{"formula": "antifluorite rubidium sulfide", "sg": "No. 225", "xc": "r²SCAN", "E_form [eV per atom]": -1.21, "observed": "formation enthalpy = -348.3 kJ/mol, or -1.203 eV/atom (298 K)"}
{"formula": "Heusler Ru2TaGa", "sg": "Fm-3m", "xc": "r²SCAN", "E_form [eV per atom]": -0.66}
{"formula": "γ-TiH", "sg": "P42/mmc", "xc": "r²SCAN", "E_form [eV per atom]": -0.42}
{"formula": "SmSI", "sg": "No. 166", "xc": "vdW-DF-cx", "E_form [eV per atom]": -1.85}